Simulation summary

compound & symmetry & case & theory & remark & lowest eigenvalue of the saddle-point elastic dipole tensor relative to the orientation-averaged ground state (positive for lattice expansion) [eV] & intermediate principal component of the activation elastic dipole, saddle point minus orientation-averaged ground state (positive if it expands the crystal) [eV] & max. principal value of the migration dipole tensor, transition state minus orientational average of the ground state (> 0 for expansion) [eV] \\
\hline
theta-alumina & - & interstitial H (H_i) diffusion, path: the lowest for long-range travel along one line, charge -1 & DFT-r2SCAN & not checked against measurements & -9.1 & 4.0 & 10.2 \\
diamond cubic silicon & - & interstitial In (In_i) diffusion, path: the lowest for long-range travel, charge +1 & DFT-PBEsol & a rival form or path lies close; the same calculation in r2SCAN missed its lab check & -4.1 & -0.8 & 9.2 \\
rutile tin dioxide & P42/mnm & interstitial Li (Li_i) diffusion, path: the lowest for long-range travel along one line, charge +1 & DFT-r2SCAN & not checked against measurements & -2.4 & -2.0 & 1.3 \\
monoclinic hafnium oxide & P21/c & interstitial Si (Si_i) diffusion, path: the lowest for long-range travel within one plane, charge +4 & DFT-r2SCAN & not checked against measurements & -19.9 & 5.0 & 17.1 \\
wurtzite aluminum nitride & P63mc & interstitial Cl (Cl_i) diffusion, path: the lowest for long-range travel, charge +1 & DFT-HSE06 & not checked against measurements & -11.0 & 4.8 & 14.7 \\
monoclinic ZrO2 & P21/c & He migration by the interstitial mechanism, path: the lowest for long-range travel within one plane, charge 0 & DFT-PBEsol & not checked against measurements & 0.8 & 6.4 & 9.3 \\
4H-silicon carbide & P63mc & interstitial Mn (Mn_i) diffusion, path: the lowest for long-range travel within one plane, charge +2 & DFT-r2SCAN & the supercell may bias an open shell's anisotropy; not checked against measurements & -5.0 & 0.1 & 13.8 \\
germanium-I & - & interstitial Ta (Ta_i) diffusion, path: the lowest for long-range travel, charge +2 & DFT-HSE06 & the same calculation in r2SCAN missed its lab check & 5.9 & 5.9 & 8.3 \\
C & Fd-3m & F migration by the interstitial mechanism, path: the lowest for long-range travel, charge +1 & DFT-HSE06 & a change of spin could lower the barrier; the same calculation in r2SCAN missed its lab check & -16.5 & 11.7 & 18.6 \\
β-Si3N4 & P63/m & Sn migration by the interstitial mechanism, path: the lowest for long-range travel along one line, charge +2 & DFT-HSE06 & not checked against measurements & -0.2 & 0.6 & 0.6 \\
cubic indium oxide & - & diffusion of O-site N via O vacancies, path: the lowest for long-range travel, charge +1 & DFT-r2SCAN & a rival form or path lies close; not checked against measurements & 1.1 & 3.8 & 8.3 \\
β-gallium oxide & C2/m & interstitial S (S_i) diffusion, path: the lowest for long-range travel along one line, charge 0 & DFT-HSE06 & a rival form or path lies close; not checked against measurements & -10.4 & -4.4 & 3.6 \\
α-titanium & - & diffusion of Ti-site Si via Ti vacancies, path: the lowest for long-range travel within one plane & RPBE & a rival form or path lies close; the same calculation in PBEsol missed its lab check & -0.7 & -0.4 & 8.3 \\
zinc-blende Si0.5Ge0.5 & - & interstitial P (P_i) diffusion, an ordered alloy, path: the lowest for long-range travel, charge +1 & DFT-r2SCAN & a rival form or path lies close; not checked against measurements & -12.3 & -0.1 & 7.0 \\
C-type yttrium oxide & - & diffusion of Y-site Al via Y vacancies, path: the lowest for long-range travel, charge -3 & DFT-r2SCAN & a rival form or path lies close; not checked against measurements & -6.5 & 10.2 & 14.6 \\
Si2N2O (disilicon dinitride oxide) & Cmc21 & interstitial F (F_i) diffusion, path: the lowest for long-range travel along one line, charge -1 & DFT-r2SCAN & not checked against measurements & -7.6 & 3.5 & 11.4 \\
wurtzite GaN & P63mc & Sn migration by the vacancy mechanism, path: the lowest for long-range travel within one plane, on Ga's site, paired with a vacancy of Ga, charge -2 & DFT-PBEsol & a rival form or path lies close; not checked against measurements & -6.8 & 3.0 & 7.0 \\
fcc copper & - & diffusion of Cu-site Zr via Cu vacancies, path: the lowest for long-range travel & RPBE & the same calculation in PBEsol missed its lab check & -1.5 & 2.1 & 6.0 \\
rock-salt zirconium nitride & - & interstitial He (He_i) diffusion, path: the lowest for long-range travel & DFT-PBEsol & not checked against measurements & -6.2 & 8.5 & 10.1 \\
δ-titanium nitride & - & diffusion of Ti-site Au via Ti vacancies, path: the lowest for long-range travel & DFT-PBEsol & not checked against measurements & -1.6 & 6.2 & 22.1 \\
B31 nickel monosilicide & - & diffusion of Ni-site Sn via Ni vacancies, path: the lowest for long-range travel along one line & RPBE & a rival form or path lies close; not checked against measurements & -1.2 & 4.3 & 11.3 \\
ordered Hf0.5Zr0.5O2 & Pc & interstitial Au (Au_i) diffusion, an ordered alloy, path: the lowest for long-range travel along one line, charge +3 & DFT-HSE06 & depends on the cell's size; a rival form or path lies close; not checked against measurements & -17.9 & -2.3 & 11.0 \\
cubic gallium antimonide & - & interstitial O (O_i) diffusion, path: the lowest for long-range travel, charge 0 & DFT-r2SCAN & not checked against measurements & -2.2 & 0.8 & 1.5 \\
wurtzite ZnO & P63mc & Na migration by the interstitial mechanism, path: the lowest for long-range travel within one plane, charge +1 & DFT-r2SCAN & a rival form or path lies close; not checked against measurements & 1.5 & 1.7 & 10.9 \\